## Hg₄STe₃ (space group P-4m2, no. 115)
r²SCAN+rVV10 results
enthalpy of formation: -0.15 eV/atom

## Co₃SiW₂ Laves phase, (11-20)-oriented surface, without spin polarization
DFT (PBEsol) results
γ_surf: 3.16 J/m²

## Cu₂GeHgS₃Te (space group Cm, no. 8)
HSE06 hybrid DFT results
calculated electronic band gap: 0.85 eV

## Cd₃HgSe₃Te (space group R3m, no. 160)
r2SCAN meta-GGA results
high-frequency dielectric constant ε_∞ (r2SCAN): 8.21